Simulation summary

Formula & Case & Method & Electron affinity (EA) [eV] \\
\hline
platinum(IV) selenide (PtSe2) & 2D sheet, bilayer, parallel stacking, Se above subsurface Se & DFT-LDA & 4.8 \\
stannic sulfide (SnS2) & 2D sheet, bilayer, parallel stacking, S above subsurface S & r2SCAN meta-GGA & 5.2 \\